According to r²SCAN, Ba₄Cu₃SnO₉ in Pm3̄n has an enthalpy of formation of -2.01 eV/atom.
At the HSE06 level, lithium beryllium phosphate (LiBePO₄) in R3 shows an enthalpy of formation of -2.62 eV/atom.
According to r²SCAN, NaPrMn2O6 in Pmn21 has a calculated density of 5.89 g/cm3 and an energy relative to the most stable decomposition products of 6 meV/atom.
According to r²SCAN+rVV10, TlAuS in Pnma has a calculated density of 9.50 g/cm3, an energy relative to the most stable decomposition products of 27 meV/atom and a cohesion energy of 3.36 eV/atom.
According to r²SCAN, Ti₄VGaTe₂ in I4/mcm has a net spin moment of 0.00 μ_B/atom.
At the r²SCAN level, GdAuAl₄Ge₂ in R3̄m (remark: the magnetic order is undecided) shows a maximum atomic magnetic moment μ_max of 7.07 μB, a J_s of 0.52 T, an absolute spin polarisation at the Fermi level of 6 % and an E(lowest non-FM order) − E(FM) of 1 meV per magnetic atom.
At the HSE06 with spin-orbit coupling level, K2As in R-3m shows a calculated bandgap of 0.36 eV.
At the r²SCAN level, anti-CdI2-type tantalum hemicarbide shows a modulus of elasticity in shear of 149 GPa and a Young's modulus of 377 GPa.